With DFT-r2SCAN, we obtain for orthorhombic Be₂HgTe₄Zn (Pmm2) a formation enthalpy of -0.38 eV/atom. With r2SCAN+rVV10, we obtain for rhombohedral Ge₃Pb₅Si₂ (R3m) (remark: doubtful: it includes the strain energy of another functional's geometry) a formation enthalpy of 0.29 eV/atom. With rSCAN, we obtain for orthorhombic HgMg₃O₄ (Pmm2) (remark: doubtful: it includes the strain energy of another functional's geometry) a formation enthalpy of -2.19 eV/atom. Calculations on C15 NaPt₂ with PET-MAD-S 1.6 (machine-learned potential) yield a formation enthalpy of -0.43 eV/atom. Calculations on rhombohedral Mg₂S₅Zn₃ (R3m) with PET-MAD-S 1.6 (machine-learned potential) yield a formation enthalpy of -1.27 eV/atom. Calculations on orthorhombic AgLa₂Pt₄Zn₃ (C222) with DFT-HSE06 yield a formation enthalpy of -0.85 eV/atom. With PET-MAD-S 1.6 (machine-learned potential), we obtain for monoclinic Br₃Cd (C2) (remark: doubtful: it relaxed to a cell whose proportions differ from the given one's by over 8%) a formation enthalpy of -0.87 eV/atom. Calculations on rhombohedral MoNb₃S₈ (R3m) with r2SCAN+D3(BJ) yield a formation enthalpy of -1.22 eV/atom. With PET-MAD-S 1.6+D3(BJ) (machine-learned potential), we obtain for rhombohedral Cu₂I₆Te (R3̄) a formation enthalpy of -0.37 eV/atom. Calculations on Be2HgZnSe4 (Cm) with DFT-PBEsol yield a formation enthalpy of -0.54 eV/atom. Calculations on Ni2PtMn (P4/mmm) with RPA@PBEsol (remark: doubtful: it includes the strain energy of another functional's geometry) yield a formation enthalpy of -0.31 eV/atom. With SevenNet-l3i5 (machine-learned potential), we obtain for HfNiC (P-62m) a formation enthalpy of -0.32 eV/atom. Calculations on cubic Ca₂CuSi (Fm3̄m) with DFT-PBEsol yield a formation enthalpy of -0.23 eV/atom. With DFT-HSE06, we obtain for rhombohedral CdHg₄Se₈Zn₃ (R3m) a formation enthalpy of -0.56 eV/atom. Calculations on tetragonal beryllium telluride (BeTe) (P4₂/mnm) with BEEF-vdW yield a formation enthalpy of -0.26 eV/atom. With BLYP, we obtain for HfZn3 (P63/mmc) (remark: doubtful: it includes the strain energy of another functional's geometry) a formation enthalpy of -0.21 eV/atom. Calculations on BaMgAuGa2 (Imm2) with DFT-r2SCAN yield a formation enthalpy of -0.56 eV/atom. With DFT-HSE06, we obtain for SrCaSn2O6 (Imm2) a formation enthalpy of -2.31 eV/atom. Calculations on orthorhombic AlAsInSb (Pmmn) with DFT-PBEsol yield a formation enthalpy of 0.00 eV/atom. Calculations on tetragonal CoSiSr (P4/nmm) with DFT-r2SCAN yield a formation enthalpy of -0.43 eV/atom. Calculations on NbRh4Al5 (P4/mmm) with DFT-r2SCAN yield a formation enthalpy of -1.01 eV/atom. With DFT (LDA), we obtain for orthorhombic Be₂Cd₂SSe₃ (Amm2) (remark: doubtful: it includes the strain energy of another functional's geometry) a formation enthalpy of -0.66 eV/atom. Calculations on tetragonal AgCOsY₂ (P4/mmm) with DFT-PBEsol yield a formation enthalpy of -0.38 eV/atom. Calculations on rhombohedral Al₅AsSb₄ (R3m) with DFT-r2SCAN yield a formation enthalpy of -0.32 eV/atom. Calculations on monoclinic Hg₂MgS₅SeZn₃ (Cm) with DFT-PBEsol yield a formation enthalpy of -0.68 eV/atom. With r2SCAN+SOC, we obtain for monoclinic Cd₃Ga₂Si₂Sr₂Zn (C2) (remark: doubtful: it includes the strain energy of another functional's geometry) a formation enthalpy of -0.36 eV/atom. With r2SCAN+SOC, we obtain for orthorhombic C₃Hf₂Mo₂N (Pmmm) (remark: doubtful: it includes the strain energy of another functional's geometry) a formation enthalpy of -0.66 eV/atom. Calculations on rhombohedral CaMgTe₂ (R3̄m) with DFT (LDA) yield a formation enthalpy of -1.31 eV/atom. With DFT-r2SCAN, we obtain for orthorhombic cobalt antimony sulfide (CoSbS) (Pca2₁) a formation enthalpy of -0.36 eV/atom. With BEEF-vdW, we obtain for hexagonal Ga₂Sc (P6/mmm) a formation enthalpy of -0.51 eV/atom. With vdW-DF2, we obtain for tetragonal Ge₃Pb₆Sn (I4̄m2) a formation enthalpy of 0.16 eV/atom. With DFT-r2SCAN, we obtain for cubic O₆OsRb₂Sr (Fm3̄m) a formation enthalpy of -1.85 eV/atom.